When tantalum metal (Ta) (space group Im-3m) (fully relaxed (123)[11-1] shear deformation) is calculated with r2SCAN, the distance between the Ta-Ta neighbours that the load stretches most (at 0% shear strain) is 3.303 Å, the distance between the Ta-Ta neighbours that the load stretches most (at 1.4% shear strain) is 3.319 Å, the distance between the Ta-Ta neighbours that the load stretches most (at 3.5% shear strain) is 3.344 Å, the distance between the Ta-Ta neighbours that the load stretches most (at 7% shear strain) is 3.386 Å, the distance between the Ta-Ta neighbours that the load stretches most (at 8.8% shear strain) is 3.407 Å and the distance between the Ta-Ta neighbours that the load stretches most (at 9.6% shear strain) is 3.417 Å.